Simulation summary

NiAl2GeO6 (10-17) surface in R3, rhombohedral by r²SCAN+U (remark: may be polar) -> surface energy σ 1.79 J/m²